HfZrVSe6 in R3; r2SCAN+D3(BJ)-ATM; density of states within about 0.4 eV of the Fermi energy: 0.371 states/eV per atom; spin polarization near the Fermi level: 70.94 %; largest atomic spin magnetic moment: 1.492 μB
FeMnAl2 in P4/mmm, neutral Fe vacancy, 32-atom cell; r2SCAN (remark: doubtful); density of states within about 0.4 eV of the Fermi energy: 0.524 states/eV per atom; spin polarization near the Fermi level: -32.96 %; net magnetic moment of the simulation cell (spin only): 28.05 μB; largest atomic spin magnetic moment: 3.324 μB
GeNiPt5Si2 in Cm; HSE12s; density of states within about 0.4 eV of the Fermi energy: 0.172 states/eV per atom
NiAl in I41/amd; r2SCAN; density of states within about 0.4 eV of the Fermi energy: 0.263 states/eV per atom
Hf2InN in R-3m, As_{N} defect, sublattice concentration 1/7; r2SCAN+SOC; density of states within about 0.4 eV of the Fermi energy: 0.369 states/eV per atom
TaTiV3W in R3m; PBEsol; density of states within about 0.4 eV of the Fermi energy: 1.265 states/eV per atom; enthalpy of mixing ΔH_mix from the R-3m end members Ta2V3W and Ti2V3W: -1.622 meV per atom
MoSi2-type PdTi2 in I4/mmm, W_{Pd} defect, 11.1% W substitution; r2SCAN+SOC; density of states within about 0.4 eV of the Fermi energy: 0.751 states/eV per atom
Ge7Sn5 in P2, neutral V_{Sn} defect (site 2 of 4), simulation box of 24 atoms; PBEsol; density of states within about 0.4 eV of the Fermi energy: 0.309 states/eV per atom
PdAu6In in Fmmm; r2SCAN; density of states within about 0.4 eV of the Fermi energy: 0.313 states/eV per atom
CaHfIr in P4/nmm, Ta_{Hf} defect, sublattice concentration 1/8; LDA; density of states within about 0.4 eV of the Fermi energy: 0.875 states/eV per atom
ScNiZn4 in Pmma; r2SCAN; density of states within about 0.4 eV of the Fermi energy: 0.459 states/eV per atom
Hf6NiTe2 in P31m; r2SCAN; density of states within about 0.4 eV of the Fermi energy: 0.564 states/eV per atom
Ca2CuO6Sc in Fm-3m; LDA+U; density of states within about 0.4 eV of the Fermi energy: 0.429 states/eV per atom
ScS in P63/mmc, Ti substituting for Sc, 1 in 18; optB88-vdW; density of states within about 0.4 eV of the Fermi energy: 0.615 states/eV per atom; spin polarization near the Fermi level: 0.47 %; net magnetic moment of the simulation cell (spin only): 0.802 μB; largest atomic spin magnetic moment: 0.623 μB
Nb4PdPt5 in Cmmm; PBEsol; density of states within about 0.4 eV of the Fermi energy: 0.639 states/eV per atom; enthalpy of mixing ΔH_mix from the I4/mmm end members Nb2Pt3 and Nb2Pd3: 20.29 meV per atom
Ag5Al in Cmmm, neutral V_{Ag} defect (site 2 of 3), simulation box of 36 atoms; BEEF-vdW; density of states within about 0.4 eV of the Fermi energy: 0.302 states/eV per atom
Sr2Ag4In3Al in P-4m2, neutral Ag-on-In antisite (4-fold site), 30-atom cell; HSE06; density of states within about 0.4 eV of the Fermi energy: 0.423 states/eV per atom
Cd4Mg4S4SeTe3 in I4/mmm; PBEsol; density of states within about 0.4 eV of the Fermi energy: 0.134 states/eV per atom; G_Hill: 34.17 GPa; polycrystalline Young's modulus (Hill): 87.53 GPa; Γ-point frequency of the computational cell's topmost phonon branch: 284.8 1/cm; isotropic Poisson ratio (VRH): 0.281; longitudinal sound speed in the polycrystalline material: 4.596 km s⁻¹
Se8SnTaZr2, neutral V_{Se} defect (site 4 of 8) in a sheet, simulation box of 36 atoms; PBEsol; density of states within about 0.4 eV of the Fermi energy: 0.253 states/eV per atom
AlPdPt2 in P4/mbm; MVS; density of states within about 0.4 eV of the Fermi energy: 0.532 states/eV per atom
BiO4Pd2 in P-1, Pb_{Bi} defect, sublattice concentration 1/4; HSE06 (remark: doubtful: a missing or small moment may come from starting with too little spin, or none); density of states within about 0.4 eV of the Fermi energy: 0.088 states/eV per atom
C2Cr3 in Cmcm, Cu_{Cr} defect (site 1 of 2), sublattice concentration 1/18; r2SCAN+rVV10; density of states within about 0.4 eV of the Fermi energy: 0.705 states/eV per atom
AlSc3Zn8 in R3m; HSE06; density of states within about 0.4 eV of the Fermi energy: 0.486 states/eV per atom
PtRh3Y4 in P4/mmm, Pd_{Pt} defect, sublattice concentration 1/4; OFR2; density of states within about 0.4 eV of the Fermi energy: 0.496 states/eV per atom